{"formula": "CdHgSeTe", "sg": "No. 156", "case": "-1% biaxial strain in the (0001) plane", "xc": "DFT (r2SCAN)", "average volume per atom [Å³ per atom]": 32.0}
{"formula": "Heusler Co2FeGe", "sg": "Fm-3m", "xc": "DFT-LDA", "remark": "doubtful", "DOS near E_F (about ±0.2 eV) [states/eV per atom]": 0.720, "degree of spin polarisation around E_F [%]": -47.24}
{"formula": "Si2CGe", "sg": "Pmn21", "case": "+1.5% biaxial strain in the (001) plane, other dimensions held", "xc": "GFN1-xTB (tight binding)", "DOS near E_F (about ±0.2 eV) [states/eV per atom]": 0.046, "E_strain [meV per atom]": 5.864, "mean biaxial stress (tension positive) [GPa]": 3.795}
{"formula": "Fe2Co4InGe", "sg": "No. 166", "xc": "SevenNet-0 (machine-learned potential)", "Voigt–Reuss–Hill shear modulus [GPa]": 43.26, "isotropic Young's modulus in the Voigt–Reuss–Hill (VRH) scheme [GPa]": 121.4, "c11 [GPa]": 261.0, "c12 [GPa]": 171.1, "c13 [GPa]": 172.7, "c33 [GPa]": 335.0}
{"formula": "PbSi2CGe2", "sg": "P3m1", "case": "-1.6% biaxial strain in the (0001) plane", "xc": "r2SCAN+rVV10", "remark": "doubtful", "E_strain [meV per atom]": 5.725}
{"formula": "WSSe", "sg": "No. 187", "xc": "PET-OMat-S (machine-learned potential)", "remark": "doubtful: it includes the strain energy of another functional's geometry", "heat of formation [eV/atom]": -0.65}
{"formula": "SbB5N6", "sg": "No. 38", "xc": "GFN1-xTB (tight binding)", "DOS near E_F (about ±0.4 eV) [states/eV per atom]": 0.307}
{"formula": "Fe2Co3Pt", "sg": "No. 65", "xc": "DFT (PBE)", "d_max from Co to its first coordination shell [angstrom]": 3.031}
{"formula": "Ti3CN2", "sg": "No. 11", "case": "-2% biaxial strain in the (001) plane", "xc": "DFT (PBE)", "DOS near E_F (about ±0.4 eV) [states/eV per atom]": 0.351, "E_strain [meV per atom]": 14.87, "mean biaxial stress (tension positive) [GPa]": -12.32}
{"formula": "In2GaAlN4", "sg": "Pm", "case": "-2% uniaxial strain along [001]", "xc": "GFN1-xTB (tight binding)", "average volume per atom [Å³ per atom]": 14.8}
{"formula": "Hg3SeTe2", "sg": "C222", "xc": "PET-OMat-S (machine-learned potential)", "average volume per atom [Å³ per atom]": 34.8}
{"formula": "LuSe", "sg": "P63mc", "xc": "DFT (r2SCAN)", "Fermi-level density of states [states/eV per atom]": 1.343, "⟨v_F⟩ [10⁵ m/s]": 2.566}